First-principles data

ZnGeN2 (R3m), neutral Zn vacancy, under -0.8% of biaxial strain in the (0001) plane (on the ordered crystal's own axes), 28-atom cell; DFT (PBEsol) (remark: doubtful); net spin moment of the cell: 0.222 μB; largest spin moment on one atom: 0.023 μB
Hf2NbO8Ru (Cmm2), La replacing Hf (site 2 of 2), 1 of 4 replaced; DFT (PBE); net spin moment of the cell: 3.001 μB; largest spin moment on one atom: 1.268 μB
BiSScTe2, Zn replacing Sc in a sheet, 25% Zn substitution; rVV10+U (remark: doubtful: the moment doesn't fit the electron count, so bands are partly filled on this k-mesh); net spin moment of the cell: 0.548 μB; largest spin moment on one atom: 0.066 μB
HfO4Zr (Cmmm), neutral Hf-site vacancy, 24 atoms per supercell; r2SCAN meta-GGA (remark: doubtful); net spin moment of the cell: 4 μB
Ga2InN3 (P3m1), Pb replacing In (site 1 of 2), 1 of 6 replaced; HSE03 (remark: doubtful); net spin moment of the cell: 0.500 μB; largest spin moment on one atom: 0.084 μB
zinc-blende AsIn (F-43m), neutral As-site vacancy, 32 atoms per supercell; r2SCAN meta-GGA (remark: doubtful); net spin moment of the cell: 0.334 μB; largest spin moment on one atom: 0.021 μB
BiTeI (P63mc), Se substituting for I, 1 in 8; PBE+D3(BJ) (remark: doubtful: the moment doesn't fit the electron count, so bands are partly filled on this k-mesh); net spin moment of the cell: 0.686 μB; largest spin moment on one atom: 0.118 μB
hexagonal Gd2O3, N replacing O (4-fold site), 5.56% N substitution; r2SCAN meta-GGA; net spin moment of the cell: 83 μB; largest spin moment on one atom: 6.749 μB
Cd2GeLi4O8Si (Pm), neutral Cd-site vacancy (site 1 of 2), 32 atoms per supercell; DFT (PBE); net spin moment of the cell: 2 μB; largest spin moment on one atom: 0.327 μB
MoSe4W (P-3m1), neutral Se-on-Mo antisite, 36 atoms per supercell; r2SCAN+rVV10 (remark: doubtful); net spin moment of the cell: 0.400 μB; largest spin moment on one atom: 0.186 μB
Li2NbO6Ta (R3), neutral Li-on-Ta antisite, 40 atoms per supercell; DFT (PBE); net spin moment of the cell: 4 μB; largest spin moment on one atom: 0.770 μB
BaNiSe2 (R-3m), As replacing Se, 1 of 16 replaced; DFT (PBEsol) (remark: doubtful: the moment doesn't fit the electron count, so bands are partly filled on this k-mesh); net spin moment of the cell: 3.124 μB; largest spin moment on one atom: 1.104 μB
MnSe (R-3m), neutral Mn-site vacancy, 28 atoms per supercell; DFT (PBEsol) (remark: doubtful: the moment doesn't fit the electron count, so bands are partly filled on this k-mesh); net spin moment of the cell: 4.107 μB; largest spin moment on one atom: 3.954 μB
MoSeTe (P-6m2), Sb substituting for Te, 1 in 8; r2SCAN+D3(BJ) (remark: doubtful: the moment doesn't fit the electron count, so bands are partly filled on this k-mesh); net spin moment of the cell: 0.750 μB; largest spin moment on one atom: 0.104 μB
half-Heusler MnPtSb, Zn replacing Pt, 12.5% Zn substitution; DFT (PBEsol); net spin moment of the cell: 34 μB; largest spin moment on one atom: 3.920 μB
Al2GaP3 (P3m1), Sn replacing Al (site 2 of 2), 1 of 8 replaced; DFT (PBE) (remark: doubtful); net spin moment of the cell: 0.301 μB; largest spin moment on one atom: 0.040 μB
HfO8Si2Zr (C2/m), neutral Si-site vacancy, 36 atoms per supercell; DFT (PBEsol); net spin moment of the cell: 4 μB; largest spin moment on one atom: 1.345 μB
CdMnO2 (C2/m), neutral Mn-site vacancy, 32 atoms per supercell; DFT-LDA (remark: doubtful: the moment doesn't fit the electron count, so bands are partly filled on this k-mesh); net spin moment of the cell: 5.506 μB; largest spin moment on one atom: 4.475 μB
MoO6W (P4mm), Nb replacing Mo, 1 of 4 replaced; r2SCAN meta-GGA (remark: doubtful); net spin moment of the cell: 0.047 μB; largest spin moment on one atom: 0.004 μB
O4SiSn (C222_1), Bi replacing Sn, 1 of 4 replaced; DFT (PBEsol); net spin moment of the cell: 1 μB; largest spin moment on one atom: 0.232 μB
Mg4SeTe3 (P-4m2), P replacing Se, 1 of 4 replaced; r2SCAN meta-GGA; net spin moment of the cell: 1 μB; largest spin moment on one atom: 0.314 μB
Mg2O3Zn (P-3m1), Ga replacing Zn, 1 of 4 replaced; DFT (PBE) (remark: doubtful); net spin moment of the cell: 0.098 μB; largest spin moment on one atom: 0.026 μB
MoS2Te2W (P3m1), Cl replacing S (next to 3 Mo), 1 of 8 replaced; DFT-LDA (remark: doubtful); net spin moment of the cell: 0.008 μB; largest spin moment on one atom: 0.003 μB
BrCd2Cl3 (P3m1), Se replacing Br, 1 of 4 replaced; r2SCAN+D3(BJ) (remark: doubtful); net spin moment of the cell: 1 μB; largest spin moment on one atom: 0.472 μB
MgN2Si (P3m1), Al replacing Si, 1 of 9 replaced; DFT (PBEsol) (remark: doubtful: the moment doesn't fit the electron count, so bands are partly filled on this k-mesh); net spin moment of the cell: 0.778 μB; largest spin moment on one atom: 0.207 μB
Mo2S3Se (P3m1), neutral Mo-site vacancy (next to 6 S), 24 atoms per supercell; DFT (PBE) (remark: doubtful: the moment doesn't fit the electron count, so bands are partly filled on this k-mesh); net spin moment of the cell: 1.812 μB; largest spin moment on one atom: 0.241 μB
Ga3InS2Se2 (P3m1), Sb replacing Se (site 1 of 2), 1 of 8 replaced; DFT (PBE) (remark: doubtful); net spin moment of the cell: 0.001 μB; largest spin moment on one atom: 0.000 μB
MoO12W3 (P4), N replacing O (site 4 of 6), 8.33% N substitution; DFT (PBE); net spin moment of the cell: 1 μB; largest spin moment on one atom: 0.399 μB
ferroelectric LiNbO3 (R3c), Zr replacing Nb, 1 of 8 replaced; DFT-LDA; net spin moment of the cell: 0.999 μB; largest spin moment on one atom: 0.074 μB
GeN4Si2 (P2_1/m), neutral Si-site vacancy (site 2 of 2), 42 atoms per supercell; DFT (PBEsol); net spin moment of the cell: 3.948 μB; largest spin moment on one atom: 0.690 μB
Mn3O4 (I41/amd), neutral O interstitial, 28-atom cell; r2SCAN+rVV10 (remark: not the ground state); net spin moment of the cell: 50 μB; largest spin moment on one atom: 3.995 μB
O2SSc2 (P6_3/mmc), Ti replacing Sc, 1 of 12 replaced; HSE06 hybrid DFT (remark: doubtful); net spin moment of the cell: 1 μB